Calculated properties

Compound  Symmetry  Case  Theory  Electron work function [eV]
Ni3S4  Fd-3m  (100) surface, outermost layer half a plane of Ni, subsurface Ni2S4  r²SCAN  5.66